First-principles data

According to rev-vdW-DF2, a platinum dopant on a rhodium site (14-fold site) in BiMg5Rh4 (P4/mmm) (1 of 16 replaced) has a density of electronic states g(E) within roughly 0.4 eV on either side of the Fermi level of 0.499 states/eV per atom.

At the HSE06 level, Co3Si7 (Im-3m) shows a calculated maximum gap around the Fermi energy of 0.478 eV and a calculated energy of the lowest unoccupied state relative to the highest occupied state of 0.478 eV.

At the HSE06 level, substitutional tellurium (6-fold site) in α-rhombohedral B (1 of 48 replaced) shows a calculated maximum gap around the Fermi energy of 0.258 eV and a calculated energy of the lowest unoccupied state relative to the highest occupied state of 0.000 eV. Experimentally, undoped B (phase not stated) has a band gap of 1.6 eV (298 K, indirect).

According to TM, a zinc dopant on a gold site (site 1 of 3) in Au3O6Sc (P-1) (1 of 9 replaced) (remark: doubtful: it includes the strain energy of another functional's geometry) has a substitutional energy of -1.35 eV.

At the PET-OMAD-S (machine-learned potential) level, Bi2Rh3Se2 (C2/m) shows an enthalpy of formation of -0.36 eV/atom.

According to AM05, Hf3O8Sn (P-43m) has an average volume per atom of 11.0 A^3/atom.

At the r²SCAN level, HfP2Sc (R-3m) shows an average volume per atom of 18.2 A^3/atom.

At the HSE06 level, a rhenium dopant on a nickel site in NiSi2 (Fm-3m) (1 of 8 replaced) shows a substitutional energy of 0.97 eV.

At the r²SCAN level, the (10-10) surface of TaCrGe (P-62m) (17.4 Å film) shows a calculated bandgap energy of 0.00 eV.

According to rVV10, a neutral zinc self-interstitial in HgTe2Zn (P1) (24-site supercell) has a calculated energy of the lowest unoccupied state relative to the highest occupied state of 0.000 eV.

According to r2SCAN+rVV10, the (10-10) surface of TaN (P-62m) (16.5 Å film) (remark: doubtful: it includes the strain energy of another functional's geometry) has a surface energy σ of 3.24 J m-2.

According to r2SCAN-L, a neutral hafnium vacancy defect (12-fold site) in Hf3Ni4Si4 (Immm) (33-site supercell) has a density of electronic states g(E) within roughly 0.4 eV on either side of the Fermi level of 0.495 states/eV per atom.

At the AM05 level, BaO3PtSr (100) (C2/m) (d_slab = 12.9 Å) (remark: doubtful: it includes the strain energy of another functional's geometry) shows a surface energy σ of 0.57 J m-2.

At the r2SCAN+D3(BJ)-ATM level, a neutral copper vacancy defect in chalcocyanite (CuO4S) (48-site supercell) (remark: not the ground state) shows a total spin moment ms of the cell of 9 Bohr magnetons and a largest local magnetic moment (spin contribution) of 0.879 Bohr magnetons.

According to r2SCAN+SOC, a neutral zirconium vacancy defect in NTiZr (C2/m) (36-site supercell, all Δμ = 0 relative to the elemental phases) (remark: doubtful: it includes the strain energy of another functional's geometry) has a ΔEf of 3.69 eV.

At the r²SCAN level, CuGa3Ir4 (100) (I4/mmm) (d_slab = 4.2 Å) shows a density of electronic states g(E) within roughly 0.2 eV on either side of the Fermi level of 0.935 states/eV per atom.